Calculated properties

crystal & symmetry & functional & remark & E_f [eV per atom] \\
\hline
Ge3Si & R3m & HSE06 hybrid DFT & doubtful: it includes the strain energy of another functional's geometry & 0.01 \\